Simulation summary

Calculations on cubic perovskite rubidium magnesium fluoride [Pm-3m] with r2SCAN meta-GGA yield a band gap pressure coefficient of 112 meV/GPa, a calculated band gap volume deformation potential of -8.58 eV, a calculated volume deformation potential of the minimum direct band gap of -8.13 eV and a bulk modulus of 76.6 GPa.